Computed values

[LAK on r²SCAN geometries] InGaZnO4 in the amorphous state, Ga atom (bonded to 4 O; 3.11 Å from the defect) at an O vacancy holding two H (charge +2; as one H on metal and a hydroxyl; the missing O was bonded to 3 In and 1 Zn; nearest metals Zn at 1.7 Å, In at 2.2 Å, In at 2.3 Å, In at 2.5 Å and Zn at 3.0 Å) (remark: such values missed their lab check; a learned potential made the glass): C_Q(⁷¹Ga) = -18.6 MHz